InGa3NSb3 (space group P3m1) was studied in WC, where its density of electronic states g(E) within roughly 0.2 eV on either side of the Fermi level equals 0.242 states/eV per atom.
Ir3Co4 (space group Immm) (at 3 GPa) was studied in BEEF-vdW, where its density of electronic states g(E) within roughly 0.2 eV on either side of the Fermi level equals 1.382 states/eV per atom, its degree of spin polarisation around EF equals -11.41 % and its largest local spin magnetic moment μ_spin equals 1.436 μ_B.